Simulation summary

transition-state theory on rev-vdW-DF2//r2SCAN+rVV10 (no better than guessing on published processes) gives the initial uptake of SiH2Cl2 with no inhibitor on Si0.5Ge0.5(100)-(2×1), with one Cl on each dimer atom versus amorphous Al2O3 with 7.2 OH per nm² (precursor at 10 Pa) (remark: this method missed its lab check on sticking probabilities; first steps on ideal surfaces, not a film's selectivity; one patch of a glass that a learned potential made; the limits are for a further step that takes 1 s or no time; the slab has a lower form; this approach missed its lab check on selectivity; uptake on Al2O3 may be too high; uptake on Cl-terminated SiGe may be too low) a lower bound of the base-10 logarithm of the relative uptake rate on chlorine-terminated SiGe versus Al2O3 at 400 °C of -25.7, a lower bound of the base-10 logarithm of the relative uptake rate on chlorine-terminated SiGe versus Al2O3 at 500 °C of -24.1, a lower bound of the base-10 logarithm of the relative uptake rate on chlorine-terminated SiGe versus Al2O3 at 600 °C of -22.8, a log10 uptake rate ratio (Cl-terminated SiGe over Al2O3, 400 °C, upper bound) of -12.0, a log10 uptake rate ratio (Cl-terminated SiGe over Al2O3, 500 °C, upper bound) of -10.4 and a log10 uptake rate ratio (Cl-terminated SiGe over Al2O3, 600 °C, upper bound) of -9.2.